Calculated properties

We ran DFT (r2SCAN) on D022 NbPd$_3$ and found that its density of states within about 0.4 eV of the Fermi level is 0.477 states/eV per atom.
We ran optB86b-vdW on a Pb substitutional on Sb (Pb$_\text{Sb}$) in AgCuSb in P4/nmm (1 in 8) and found that its density of states within about 0.4 eV of the Fermi level is 0.320 states/eV per atom.
When Li substituting for Pd in PdAl2 in Fm-3m (1 in 8) is calculated with WC, the density of states within about 0.4 eV of the Fermi level is 0.393 states/eV per atom.
When a neutral vacancy on the Ru sublattice (v$_\text{Ru}$) (14-fold site) in V$_2$MoRu$_3$ in P4/mmm (24-atom cell) is calculated with r²SCAN+SOC, the density of states within about 0.4 eV of the Fermi level is 0.898 states/eV per atom.